First-principles data

(11-20) NaSbSSe surface [R3m], thickness t = 10.2 Å by HSE06@PBE => ionization energy 5.02 eV
(11-20) AlBN2 surface [R3m], thickness t = 4.3 Å by PBEsol+D3(BJ) => ionization energy 4.82 eV
cotunnite-type CaH2 [Pnma], (010) surface, 7.1 Å film by DFT (PBEsol) => ionization energy 4.35 eV
(110) SiCO4 surface [C2221], thickness t = 13.5 Å by r2SCAN meta-GGA => ionization energy 9.08 eV